Calculated properties

non-crystalline Si3N4 with 4.3 surface NH2 and 4.3 surface NH per square nanometer, reaction Ru(chd)(CO)3 → Ru(chd)(CO)2* + CO (Ru(chd)(CO)3 = tricarbonyl(1,3-cyclohexadiene)ruthenium) at a full inhibitor layer of acetylacetone (enol) (bound by Hacac + NH2* → C5H7O2* + NH3; 3.4 per nm²), cell footprint 1.16 nm², gas pressure set to 10 Pa by transition-state theory on optB88-vdW//r2SCAN+rVV10 (remark: not checked against measurements; from a constrained structure, not a true saddle; its edge-sharing tetrahedra may be unusually reactive; one patch of a glass that a learned potential made; the slab has a lower form; with estimated vibrations) → common logarithm of the forward reaction rate coefficient (per second, from the adsorbed state) at 250 °C -40.5
a-SiO2 (4.1 OH/nm²), reaction PhPO3H2 → C6H6O3P* + H* (by O-H scission, opening one of the surface's Si-O bonds; PhPO3H2 = phenylphosphonic acid), cell footprint 1.45 nm², gas pressure set to 10 Pa by transition-state theory on optB88-vdW//r2SCAN+rVV10 (remark: r2SCAN+rVV10 missed its lab check on sticking probabilities; one patch of a glass that a learned potential made; the slab has a lower form; with estimated vibrations) → common logarithm of the forward reaction rate coefficient (per second, from the adsorbed state) at 250 °C -0.8